Computed values

Calculations on La2AgGa [Fm-3m] (in the La2AgSi lattice) with SG4 yield a bulk modulus of 64 GPa. Calculations on In3Al3As2Sb4 [P3m1] with r²SCAN yield a bulk modulus of 54 GPa. Calculations on ordered IrAl0.5In0.5 [P-3m1] with MACE-MPA-0 (machine-learned potential) yield a bulk modulus of 199 GPa. Calculations on LiVOsSn [F-43m] (in the LiNbOsSn lattice) with r²SCAN yield a bulk modulus of 124 GPa. Calculations on La2RhNiB2N2 [P-4m2] with PET-OMat-S (machine-learned potential) yield a bulk modulus of 155 GPa. With PET-OMat-S+D3(BJ) (machine-learned potential), we obtain for Cd5ZnSTe5 [P3m1] a bulk modulus of 43 GPa. With PET-OMat-S (machine-learned potential), we obtain for ordered Hf2.5Zr0.5Rh2 [P4/mmm] a bulk modulus of 149 GPa. With HSE06, we obtain for Co4CdIn3 [P4/mmm] a bulk modulus of 145 GPa. With PBEsol, we obtain for Ni7Si [Fm-3m] a bulk modulus of 233 GPa. With SevenNet-0 (machine-learned potential), we obtain for Ge6SnSSe6 [R3m] a bulk modulus of 27 GPa. With PBEsol, we obtain for MgZrAg [P4/nmm] a bulk modulus of 74 GPa. Calculations on Mn5Fe [Cmmm] with PET-OMat-S (machine-learned potential) yield a bulk modulus of 154 GPa.